Simulation summary

V3Co (Pm-3n), As substituting for Co, 1 in 8 by DFT (r2SCAN) => a 4.628 Å, mean distance between the dopant and its 12 nearest neighbours 2.601 Å, per-atom volume change ΔV/V_0 0.802 %
PoHgSe2 (C2/m, no. 12), two-dimensional crystal, 4L by r²SCAN+D3(BJ) => calculated direct gap E_g,dir 0.859 eV
Mn2CoSn (F-43m), Zn substituting for Mn (next to 4 Co and 4 Mn), 1 in 16 by DFT (r2SCAN) => density of states N(E) averaged over approximately E_F ± 0.4 eV 0.703 states/eV per atom, spin polarization P close to the Fermi level -52.09 %, net spin magnetization integrated over the cell 63.71 μ_B, maximum spin magnetic moment on a single atom 3.638 μ_B
CrPd9Au2 (P4/mmm), neutral Au-on-Pd antisite (site 2 of 4), 24-atom cell by DFT (r2SCAN) (remark: not the ground state; doubtful) => net spin magnetization integrated over the cell 6.883 μ_B
TaCo4Ga3 (I4/mmm, no. 139), (100) face, t_film = 6.1 Å by r²SCAN+rVV10 => electron work function 4.68 eV
Ni3InBi (P-6m2, no. 187), (11-20) face, t_film = 8.5 Å by DFT (r2SCAN) => electron work function 4.40 eV
VFe6Ga (P4/mmm, no. 123), substitutional Zn impurity at the Ga site (Zn_Ga), on 1 of 4 sublattice sites by r²SCAN+rVV10 (remark: doubtful) => substitution energy E_sub 0.48 eV
Ca2Zn3Ga4Al (P-4m2, no. 115) by DFT (r2SCAN) => a 4.111 Å, lattice constant c 11.15 Å
RuGa2Al6 (P31m), neutral Al-on-Ga antisite, 27-atom cell, from the pure elements by PET-MAD-S 1.6 (machine-learned potential) => E_form 0.09 eV
ScNi2Si (P63/mmc, no. 194), neutral Si-on-Ni antisite (Si_Ni), cell size N_atoms = 32 by BEEF-vdW => density of states N(E) averaged over approximately E_F ± 0.4 eV 0.508 states/eV per atom
Mn3Co5Ni2 (P4/mmm, no. 123) by MEAM (force field) (remark: not the ground state) => volume per atom 11.4 Å3/atom
Ru3GaAl2 (Cmmm), neutral Ru vacancy (next to 6 Al and 2 Ga), 24-atom cell by AM05 => density of states N(E) averaged over approximately E_F ± 0.4 eV 0.766 states/eV per atom
Sr2ScSbO6 (C2/m, no. 12), neutral Li interstitial (Li_i), 30-site supercell, all Δμ = 0 relative to the elemental phases by SCAN+rVV10 (remark: doubtful: it includes the strain energy of another functional's geometry) => E_form 2.37 eV
Mg4PtPdGe2 (P-6m2, no. 187), (11-20) face, t_film = 6.6 Å by PET-MAD-S 1.6 (machine-learned potential) => surface formation energy 1.00 J m⁻²
Sb2Se3, two-dimensional crystal by DFT-PBEsol => electron affinity 3.96 eV
BaVF6 (R-3m), In substituting for V, 25% In by SOGGA => calculated largest E_g near the Fermi energy 2.566 eV, calculated ε(lowest unoccupied) − ε(highest occupied) 0.000 eV